First-principles data

lutetium yttrium oxide LuYO3 (space group P6_3cm), temperature: 300
functional: Boltzmann equation in r2SCAN
average lattice thermal conductivity at 300 K (r2SCAN): 7 W m-1 K-1
minimum over directions of the lattice thermal conductivity κl at 300 K from r2SCAN Boltzmann transport: 5.46 W m-1 K-1
κL anisotropy (max/min) at 300 K from the r²SCAN phonon BTE: 1.41
r2SCAN BTE mode-averaged phonon linewidth normalized by frequency at 300 K: 2.30 %
wave-like tunneling fraction of the lattice thermal conductivity at 300 K from the Boltzmann transport equation with r2SCAN: 6.92 %

MnGe3O8 (space group Cmmm), temperature: 300
functional: Boltzmann equation in r2SCAN
remark: without scattering by spins
average lattice thermal conductivity at 300 K (r2SCAN): 40.1 W m-1 K-1
minimum over directions of the lattice thermal conductivity κl at 300 K from r2SCAN Boltzmann transport: 32.31 W m-1 K-1
κL anisotropy (max/min) at 300 K from the r²SCAN phonon BTE: 1.61